DFT results

cobalt disilicide (space group #225), suspended (111)-oriented film, 3.07 nm in thickness,, 30-atomic-layer slab, both surfaces Si-terminated, unrelaxed spacing of 0.77 Å to the subsurface Co layer, ordered N adlayer (8.2 atoms/nm²) on the top surface, T = 300 K, transport along [1-21] | PBEsol on rescaled r²SCAN geometries (remark: not checked against measurements) | ballistic conductance normalised to width: 27.9 G₀/nm | ballistic electrical conductance divided by cross-section area: 0.704 ×10¹⁵ S/m² | Sharvin conductance per unit area relative to the bulk value: 0.860 | electrical conductivity normalized to the bulk value for the same constant relaxation time: 0.653 | ballistic conductance ratio G/G_clean (same crystallographic direction): 0.924